First-principles data

Ag1 In1 Mg1 Se3 (Cm, #8) | optB86b-vdW (remark: doubtful: the gap is so narrow that the bands may be inverted) | hole mass (harmonic mean over directions) 0.852 m_e
Y6ZnGeN8 (P-42m) | DFT (r2SCAN) | hole mass (harmonic mean over directions) 1.755 m_e
Ca1 Cl1 Cs2 I3 (Immm, #71) | DFT (PBEsol) (remark: doubtful) | hole mass (harmonic mean over directions) 1.419 m_e
Li1 O2 Tl1 (P3m1, #156) | mTASK | hole mass (harmonic mean over directions) 1.084 m_e
La1 O8 Y3 (Cm, #8) | vdW-DF-cx | hole mass (harmonic mean over directions) 1.540 m_e
Ga1 N2 Y1 (I-42d, #122) | DFT (PBEsol) | hole mass (harmonic mean over directions) 1.021 m_e
Ag1 Li1 O6 Ta2 (R3, #146) | DFT (PBEsol) (remark: doubtful) | hole mass (harmonic mean over directions) 1.884 m_e
Cs2MgPbSe4 (I-42m) | PBEsol+D3 | hole mass (harmonic mean over directions) 0.507 m_e | shear modulus (Hill average) 10.93 GPa | Young's modulus (Hill average) 28.15 GPa | elastic constant C11 40.05 GPa | elastic constant C12 10.10 GPa